Computed values

[r²SCAN] Mg2SnSiN4 (Pc), neutral N vacancy (site 1 of 4), 32-atom cell, from the pure elements: defect formation enthalpy ΔHf = 5.13 eV
[GGA-PBE] AlCu3, thin film exposing the (111) face, thickness: approx. 8 Å (remark: doubtful): DOS within ~0.2 eV of EF = 0.385 states/eV per atom
[PBE+D3(BJ)] ZnSnSb2 (P-4m2), (001) surface, 4.7 Å film (remark: doubtful): E_vac − EF = 4.40 eV
[HSE] SSeW, neutral vacancy on the W sublattice in a sheet, supercell size: 36 atoms (remark: doubtful): VBM depth below vacuum = 5.29 eV